1. bare copper(111), reaction [C4H9S]* + Hf(OiPr)4 → OiPr* + [C4H9S]Hf(OiPr)3* (Hf(OiPr)4 = tetraisopropoxohafnium) at a full inhibitor layer of butanethiol (bound by BuSH → C4H9S* + ½ H2; 6.1 per nm²), surface cell area 1.48 nm²: r2SCAN+rVV10 (remark: a surface atom is drawn up, over an unknown barrier; an inhibitor lifts off the surface, over an unknown barrier; an unconfirmed saddle) reacting Hf-S distance at the transition state 2.64 Å, reacting Hf-O distance at the transition state 3.01 Å, reacting O-Cu distance at the transition state 1.80 Å
2. bare ruthenium(0001), reaction [C2H5S]* + HfCp(NMe2)3 → NMe2* + [C2H5S]Hf(C5H5)(NMe2)2 (HfCp(NMe2)3 = (cyclopentadienyl)tris(dimethylamido)hafnium) at a full inhibitor layer of diethyl sulfide (bound by Et2S → C2H5S* + C2H5*; 2.5 per nm²), surface cell area 1.57 nm²: r2SCAN+rVV10 reacting Hf-S distance at the transition state 2.85 Å, reacting Hf-N distance at the transition state 3.30 Å, reacting N-Ru distance at the transition state 2.04 Å, reacting S-Ru distance at the transition state 3.42 Å
3. bare tungsten(110), reaction [S]* + Hf(NEtMe)4 → NEtMe* + [S]Hf(NEtMe)3* (Hf(NEtMe)4 = tetrakis(ethylmethylamido)hafnium) at a full inhibitor layer of butanethiol (bound by BuSH → C4H9* + S* + ½ H2; 2.7 per nm²), surface cell area 1.48 nm²: r2SCAN+rVV10 (remark: an unconfirmed saddle) reacting Hf-S distance at the transition state 4.23 Å, reacting Hf-N distance at the transition state 2.19 Å, reacting N-W distance at the transition state 2.82 Å
4. bare cobalt(0001), reaction [C4H9S]* + HfCl4 → Cl* + [C4H9S]HfCl3 at a full inhibitor layer of butanethiol (bound by BuSH → C4H9S* + ½ H2; 6.1 per nm²), surface cell area 1.47 nm²: r2SCAN+rVV10 (remark: an inhibitor lifts off the surface, over an unknown barrier; an unconfirmed saddle) reacting Hf-S distance at the transition state 2.38 Å, reacting Hf-Cl distance at the transition state 3.34 Å, reacting Cl-Co distance at the transition state 2.45 Å
5. dried amorphous SiO2 surface exposing strained Si sites (free OH density 1.4 nm⁻²), reaction [C4H9S]* + Hf(NMe2)4 → NMe2* + [C4H9S]Hf(NMe2)3 (Hf(NMe2)4 = tetrakis(dimethylamido)hafnium) at a full inhibitor layer of butanethiol (bound by BuSH → C4H9S* + H*; 0.7 per nm²), surface cell area 1.45 nm²: r2SCAN+rVV10 (remark: an unconfirmed saddle; one patch of a glass that a learned potential made; the slab has a lower form) reacting Hf-S distance at the transition state 2.75 Å, reacting N-Si distance at the transition state 2.83 Å, reacting Hf-N distance at the transition state 2.16 Å, reacting S-Si distance at the transition state 2.13 Å